When a Ta_Ti center (12-fold site) in Ti₅Co₂ (P1̄, triclinic) (1 out of 20) is calculated with r2SCAN+SOC, the density of states N(E) averaged over approximately E_F ± 0.4 eV is 0.874 states/eV per atom.

When a Cu_Mn center in MnIr₃ (P6̄m2, hexagonal) (1 out of 9) is calculated with PBEsol, the density of states N(E) averaged over approximately E_F ± 0.4 eV is 1.003 states/eV per atom.

When a neutral Laᵢ center in Mg₂La₂Sb₂N (I4/mmm, tetragonal) (simulation box of 35 atoms) is calculated with r2SCAN+D3(BJ), the density of states N(E) averaged over approximately E_F ± 0.4 eV is 0.389 states/eV per atom.

When a Re_Mn center in ZrMnIr (C2/m, monoclinic) (1 out of 12) is calculated with PBEsol, the density of states N(E) averaged over approximately E_F ± 0.4 eV is 0.923 states/eV per atom, the spin polarisation near the Fermi level is -0.66 %, the M_tot per cell is 1.246 Bohr magnetons and the largest local spin magnetic moment μ_spin is 2.255 Bohr magnetons.